[DFT (r2SCAN)] LaAg4Zn (F-43m) (remark: metallic, and in good metals electrons carry most of the heat): bulk over shear modulus = 3.43, longitudinal sound speed = 3.65 km/s, transverse sound speed = 1.67 km/s, mean sound speed = 1.88 km/s, Debye temperature = 205 K, minimum lattice thermal conductivity = 0.52 W/(m K)
[DFT (r2SCAN)] SrAuF4 (I4/mcm): bulk over shear modulus = 3.07, longitudinal sound speed = 3.97 km/s, transverse sound speed = 1.89 km/s, mean sound speed = 2.13 km/s, Debye temperature = 252 K, minimum lattice thermal conductivity = 0.68 W/(m K)
[DFT (r2SCAN)] HfNiP2 (P4/nmm) (remark: metallic, and in good metals electrons carry most of the heat): bulk over shear modulus = 2.02, longitudinal sound speed = 5.65 km/s, transverse sound speed = 3.09 km/s, mean sound speed = 3.44 km/s, Debye temperature = 424 K, minimum lattice thermal conductivity = 1.1 W/(m K)
[DFT (r2SCAN)] Sr8Pd5Au (I-4) (remark: metallic, and in good metals electrons carry most of the heat): bulk over shear modulus = 2.45, longitudinal sound speed = 3.05 km/s, transverse sound speed = 1.57 km/s, mean sound speed = 1.76 km/s, Debye temperature = 169 K, minimum lattice thermal conductivity = 0.36 W/(m K)